Relaxed structures from a DFT study of the gas-phase protolysis Cu(iPr-amd) + (CH3)3CNH2 → Cu((CH3)3CNH) + HiPr-amd; HiPr-amd: N,N'-diisopropylacetamidine, iPr-amd: N,N'-diisopropylacetamidinate

They can include metastable forms and fragments. Learned potentials proposed many of the starting structures.

The reactants' complex (12 C, 1 Cu, 28 H and 3 N atoms, singlet), relaxed in ωB97X-D3(BJ):
44
pbc="F F F"
Cu 0.497 -1 0.775
C -1.344 -1.032 -2.894
H -0.664 -1.61 -3.537
H -2.241 -1.649 -2.728
H -1.649 -0.133 -3.442
C -0.686 -0.705 -1.563
N -0.204 -1.719 -0.813
C -0.112 -3.085 -1.292
H -0.939 -3.309 -1.991
C 1.212 -3.334 -2.026
H 1.325 -2.649 -2.881
H 1.287 -4.369 -2.399
H 2.055 -3.147 -1.34
C -0.257 -4.042 -0.108
H -1.219 -3.88 0.403
H -0.198 -5.095 -0.429
H 0.55 -3.86 0.622
N -0.576 0.501 -1.071
C -1.166 1.655 -1.73
H -1.082 1.585 -2.833
C -2.653 1.79 -1.379
H -3.103 2.685 -1.841
H -2.772 1.866 -0.285
H -3.219 0.906 -1.714
C -0.4 2.914 -1.319
H -0.801 3.808 -1.823
H -0.473 3.072 -0.231
H 0.667 2.819 -1.576
C 1.92 1.78 1.363
H 1.49 1.437 0.408
H 2.975 1.463 1.419
H 1.896 2.881 1.379
C 1.118 1.216 2.536
C -0.359 1.593 2.414
H -0.949 1.137 3.227
H -0.478 2.685 2.481
H -0.758 1.254 1.445
C 1.698 1.683 3.875
H 1.136 1.253 4.722
H 1.645 2.779 3.958
H 2.755 1.387 3.976
N 1.202 -0.278 2.448
H 0.7 -0.688 3.232
H 2.172 -0.565 2.559
